Computed values

F_O-doped MgZnO$_2$ (Pmc21) at 3.12% site fraction, 1.3×10²¹ F/cm³, ordered alloy, periodic array of neutral dopants, site beside 2 Mg and 2 Zn, at the undoped r2SCAN lattice, site symmetry m, no spin-orbit coupling by LAK on r2SCAN geometries (remark: the same calculation in HSE06 missed its lab check; another form is close in energy, and other methods may prefer it) -> m*$_{opt}$ along a (rigid-band model of the undoped host at the same electron density) 0.496 m_0, m*$_{opt}$ along b (rigid-band model of the undoped host at the same electron density) 0.514 m_0, conductivity effective mass along c (pristine host, rigid-band model, same electron density) 0.505 m_0
tantalum-doped β-Ga$_2$O$_3$ (C2/m) at a doping level of 9.5×10²⁰ cm⁻³ (2.5% of the gallium sites), charge-neutral periodic doping, site bonded to 6 oxygen atoms, cell fixed to the undoped r2SCAN lattice, dopant site symmetry m, no spin-orbit interaction by LAK on r2SCAN geometries (remark: the same calculation in HSE06 missed its lab check) -> m*$_{opt}$ along a (rigid-band model of the undoped host at the same electron density) 0.436 m_0, m*$_{opt}$ along b (rigid-band model of the undoped host at the same electron density) 0.425 m_0, optical effective mass perpendicular to the ab plane of the undoped host in the rigid-band approximation at the same electron concentration 0.419 m_0